Calculated properties

Compound & Symmetry & Case & Method & Remark & Result \\
\hline
IrIn2 & Fm-3m & - & v2-sregTM & - & DOS within ~0.2 eV of E$_{F}$ 0.497 states/eV per atom; Fermi-surface average of v$_{F}$ 8.244 10⁵ m/s \\
Y$_{2}$CuTe (100) & Cmcm & 8.1 Å film & r²SCAN+SOC & - & DOS within ~0.2 eV of E$_{F}$ 0.917 states/eV per atom \\
HgSn$_{3}$SbAs (100) & P2$_{1}$/m & 8.7 Å film & DFT-PBEsol & - & DOS within ~0.2 eV of E$_{F}$ 0.351 states/eV per atom \\
Hf$_{3}$TiBi$_{4}$ & Pmmn & sheet, 2 layers & DFT (LDA) & doubtful & DOS within ~0.2 eV of E$_{F}$ 0.646 states/eV per atom \\
Ta$_{2}$Fe$_{3}$Co & - & (10-10) film, about 12 Å thick (on the ordered crystal's own axes) & DFT (LDA) & - & DOS within ~0.2 eV of E$_{F}$ 1.352 states/eV per atom; spin polarisation near the Fermi level -2.23 %; maximum local spin moment 1.896 μB \\
BaRhPt$_{2}$Ga$_{4}$ (10-10) & R-3m & 3.7 Å film & DFT-PBEsol & doubtful & DOS within ~0.2 eV of E$_{F}$ 0.632 states/eV per atom \\
Ca$_{2}$AgGaN (001) & P2$_{1}$/m & 22.1 Å film & N12 & - & DOS within ~0.2 eV of E$_{F}$ 0.341 states/eV per atom \\
Ta$_{3}$Mo$_{4}$Cr (110) & P4/mmm & 11.1 Å film & DFT-PBEsol & - & DOS within ~0.2 eV of E$_{F}$ 0.762 states/eV per atom \\
PdNi$_{2}$ (100) & Immm & 5.2 Å film & DFT-PBEsol & - & DOS within ~0.2 eV of E$_{F}$ 1.969 states/eV per atom; spin polarisation near the Fermi level -83.91 %; maximum local spin moment 0.821 μB \\
HfPdAs & P-62m & (10-10) surface, 11.5 Å film & r²SCAN+SOC & - & DOS within ~0.2 eV of E$_{F}$ 0.558 states/eV per atom \\
Y$_{3}$Pd$_{2}$Ga$_{3}$Ge (10-10) & P-62m & 12.7 Å film & DFT-PBEsol & - & DOS within ~0.2 eV of E$_{F}$ 0.492 states/eV per atom \\
Sc5Sb4S & I4/mmm & (001) surface, 14.2 Å film & hybrid DFT (HSE06) & - & DOS within ~0.2 eV of E$_{F}$ 0.190 states/eV per atom \\